Relaxed structures from a DFT study of the etch step (*Si)2SiBr2 → the surface without it + SiBr2(g) (SiBr2 leaving; once the site has reacted with 1 HBr) on Si(100)-(2×1), with one H on each dimer atom

They can include metastable forms, forms that only their symmetry keeps from distorting, and reference structures, such as a clean host or a free molecule. Many lattices were held, and may come from another functional. Learned potentials proposed many of the starting structures, and made any amorphous part.

A slab (2 Br, 24 H and 56 Si atoms), relaxed in r2SCAN+rVV10 with the first 32 atoms held:
82
Lattice="10.8715 0 0 0 10.8715 0 0 0 25" pbc="T T F"
H 0.806 0.806 6.005
H 6.239 0.804 6
H 1.912 1.912 6.005
H 7.35 1.914 6
H 3.524 3.524 6.005
H 8.957 3.522 6
H 4.63 4.63 6.005
H 10.068 4.632 6
H 0.804 6.239 6
H 6.242 6.242 6.005
H 7.348 7.348 6.005
H 1.914 7.35 6
H 3.522 8.957 6
H 8.959 8.959 6.005
H 4.632 10.068 6
H 10.066 10.066 6.005
Si 0 0 6.928
Si 5.436 0 6.928
Si 2.718 2.718 6.928
Si 8.154 2.718 6.928
Si 0 5.436 6.928
Si 5.436 5.436 6.928
Si 2.718 8.154 6.928
Si 8.154 8.154 6.928
Si 4.077 1.359 8.287
Si 9.513 1.359 8.287
Si 1.359 4.077 8.287
Si 6.795 4.077 8.287
Si 4.077 6.795 8.287
Si 9.513 6.795 8.287
Si 1.359 9.513 8.287
Si 6.795 9.513 8.287
Si 8.131 0.024 9.636
Si 5.461 2.7 9.639
Si 10.865 2.736 9.643
Si 2.696 5.465 9.643
Si 0.032 8.13 9.632
Si 2.74 10.85 9.641
Si 8.144 5.425 9.652
Si 5.415 8.157 9.651
Si 1.382 1.365 10.937
Si 4.078 4.082 10.913
Si 9.522 9.51 10.893
Si 9.513 4.086 11.041
Si 6.744 6.766 10.986
Si 6.793 1.361 11.069
Si 1.371 6.81 11.081
Si 4.074 9.5 11.064
Si 8.166 8.152 12.204
Si 0.008 10.864 12.22
Si 2.762 2.74 12.256
Si 5.369 5.377 12.349
Si 8.179 2.725 12.436
Si 10.859 5.454 12.438
Si 5.428 10.857 12.446
Si 2.708 8.182 12.502
Si 1.375 3.995 13.629
Si 9.594 1.29 13.681
Si 4.026 1.408 13.721
Si 6.772 4.109 13.738
Si 9.454 6.885 13.697
Si 6.909 9.469 13.669
Si 1.277 9.612 13.75
Si 4.126 6.774 13.809
Si 2.193 0.556 14.941
Si 0.488 2.244 14.898
Si 7.69 5.935 14.915
Si 6.042 7.679 14.892
Si 10.349 8.675 14.939
Si 8.668 10.39 14.914
Si 5.421 2.73 15.065
H 6.284 1.833 15.888
H 4.609 3.564 15.999
Si 3.495 6.227 16.05
H 0.05 2.603 16.276
H 8.061 5.597 16.32
H 5.78 8.069 16.304
H 10.675 8.289 16.34
H 8.271 10.764 16.302
H 2.544 0.252 16.356
Br 1.911 4.885 16.923
Br 2.905 8.231 16.881
